Calculated properties

At the DFT-r2SCAN level, LuOsPd in P-1 shows a magnetic moment of 0.00 μB/atom. According to r2SCAN+U+rVV10, FeTl3I5 in Pmma has a magnetic moment of 0.00 μB/atom. At the DFT-r2SCAN level, beta-LiUO2(AsO4) in P-1 shows a magnetic moment of 0.00 μB/atom. At the DFT-r2SCAN level, Ti4C3N in R-3m shows a magnetic moment of 0.00 μB/atom. According to r2SCAN+rVV10, BiSbSe4 in C2/m has a magnetic moment of 0.00 μB/atom. According to r2SCAN+U, Fe2FrCl7 in C2/c has a magnetic moment of 0.00 μB/atom. At the DFT-r2SCAN level, W3SiN6 in Cm shows a magnetic moment of 0.00 μB/atom. According to r2SCAN+rVV10, Ir2OS3 in P1 has a magnetic moment of 0.00 μB/atom. At the DFT-r2SCAN level, ZrSi3 in I4/mmm shows a magnetic moment of 0.00 μB/atom. At the DFT-r2SCAN level, In2Ir3NiCo in P3 (remark: the magnetic order is undecided) shows a magnetic moment of 0.35 μB/atom. According to r2SCAN+rVV10, Cr2Y2S5 in P21/m has a magnetic moment of 0.00 μB/atom. At the r2SCAN+rVV10 level, SnPbTe2 in P4/mmm shows a magnetic moment of 0.00 μB/atom. According to DFT-r2SCAN, RuIn2SrO6 in P-3m1 has a magnetic moment of 0.00 μB/atom. At the DFT-r2SCAN level, Sn3Ba3N4 in P21 shows a magnetic moment of 0.00 μB/atom. At the DFT-r2SCAN level, TiCa2O4 in Pbam shows a magnetic moment of 0.00 μB/atom. At the DFT-r2SCAN level, Bi5MnLaCa3 in R-3m shows a magnetic moment of 0.00 μB/atom.